We ran r2SCAN meta-GGA on BaMgSbF in P4/nmm, no. 129 and found that its cell volume per atom is 26.1 Å3/atom.
When Mg2Si5N8 in Pmn21 is calculated with r2SCAN meta-GGA, the cell volume per atom is 10.4 Å3/atom.
We ran r2SCAN meta-GGA on LiZnP in F-43m and found that its crystallographic density D<sub>x</sub> is 3.77 g/cc, its energy relative to the most stable decomposition products is 139 meV per atom and its atomisation energy per atom is 2.66 eV per atom.
We ran r2SCAN+U on ZnNi2O4 in I41/a and found that its maximum magnetic moment on an individual atom is 1.00 Bohr magnetons, its magnetization is 0.34 T and its lowest energy among non-FM spin configurations, referenced to FM is 8 meV per magnetic atom.
When ScRh<sub>2</sub>Si<sub>2</sub> in I4/mmm, no. 139 is calculated with r2SCAN meta-GGA, the crystallographic density D<sub>x</sub> is 6.63 g/cc, the energy relative to the most stable decomposition products is -42 meV per atom, the atomisation energy per atom is 5.93 eV per atom and the DOS(E<sub>F</sub>) is 0.41 per eV per atom.
When the (10-10) surface of Cu3Si in P63/mmc is calculated with r2SCAN meta-GGA, the surface formation energy is 1.14 J/m^2.
We ran r2SCAN+rVV10 on K2Mg3S4 in P2/c and found that its cell volume per atom is 24.7 Å3/atom.
We ran HSE06 hybrid DFT on VOF2 in I4cm and found that its cell volume per atom is 13.5 Å3/atom.
We ran r2SCAN meta-GGA on Ca5Al6O14 in Cmc21 and found that its net magnetic moment μ is 0.00 μ_B/atom.
When AgSbTe in Pnma, no. 62 is calculated with r2SCAN+rVV10, the modulus of rigidity is 10 GPa and the Young modulus is 27 GPa.
When Rb<sub>2</sub>LiAlH<sub>6</sub> in P-3m1, no. 164 is calculated with the RPA on a reaction (on r2SCAN's orbitals), the RPA H<sub>2</sub> removal energy averaged over the entire H<sub>2</sub> content is 1.07 eV per molecule.
We ran r2SCAN+U on LiFeSi<sub>4</sub>O<sub>10</sub> in P2/c, no. 13 (remark: the magnetic order is undecided) and found that its maximum magnetic moment on an individual atom is 3.83 Bohr magnetons, its magnetization is 0.26 T and its lowest energy among non-FM spin configurations, referenced to FM is -1 meV per magnetic atom.
We ran r2SCAN+rVV10 on the (010) surface of PdSe4S2I2 in P-1 and found that its surface formation energy is 0.17 J/m^2.
We ran the RPA on formation and cohesion (on r2SCAN's orbitals) on β-Sr2SiO4 in P21/c and found that its cohesive energy in the random-phase approximation is 5.82 eV per atom and its RPA formation energy is -3.34 eV per atom. Experiment gives it a formation enthalpy of -2329 kJ/mol, or -3.448 eV/atom (monoclinic).
When CsK2Au3Sb2 in R-3m is calculated with r2SCAN+rVV10, the compression modulus is 24 GPa.
When the (100) surface of PbI2Cl2 in C2/c is calculated with r2SCAN+rVV10, the surface formation energy is 0.11 J/m^2.
When L12 Ni<sub>3</sub>Si is calculated with the RPA on formation and cohesion (on r2SCAN's orbitals), the cohesive energy in the random-phase approximation is 4.69 eV per atom and the RPA formation energy is -0.38 eV per atom. When Ni3Si (Pm-3m) is measured, the formation enthalpy is -148.5 kJ/mol, or -0.3848 eV/atom (L12).
We ran r2SCAN meta-GGA on ZrCo<sub>2</sub>Si<sub>2</sub> in I4/mmm, no. 139 and found that its modulus of rigidity is 125 GPa and its Young modulus is 311 GPa.
We ran r2SCAN meta-GGA on V5Si3N in P63/mcm and found that its formation enthalpy is -0.78 eV per atom.
When Hg2Ru2O7 in Fd-3m is calculated with r2SCAN meta-GGA, the compression modulus is 182 GPa.
We ran r2SCAN meta-GGA on Hf<sub>6</sub>NiAl<sub>2</sub> in Ama2, no. 40 and found that its modulus of rigidity is 74 GPa and its Young modulus is 185 GPa.
When SnVO<sub>4</sub> in P2/c, no. 13 is calculated with HSE06 hybrid DFT, the calculated minimum direct energy gap is 2.53 eV, the crystallographic density D<sub>x</sub> is 6.07 g/cc and the energy relative to the most stable decomposition products is 49 meV per atom.
When Na<sub>2</sub>W<sub>2</sub>O<sub>7</sub> in Cmc2<sub>1</sub>, no. 36 is calculated with HSE06 hybrid DFT, the calculated bandgap is 3.55 eV.
When LaNi<sub>2</sub>P<sub>2</sub> in I4/mmm, no. 139 is calculated with DFT (PBEsol), the logarithmic average phonon frequency ω<sub>log</sub> is 16.7 meV and the λ⟨ω²⟩ is 159 meV².